Computed values

| formula | system | method | remark | ΔE_seg, most stable site, referenced to the like site in bulk CuAl₂ (negative for binding) [eV] |
|---|---|---|---|---|
| Cu substituting for Al at the Σ5 (310)[001] symmetric tilt grain boundary in θ-CuAl2 | solute concentration per unit boundary area: 1.1 nm⁻² | RPBE | not checked against measurements; may include another fault beside the boundary | -0.52 |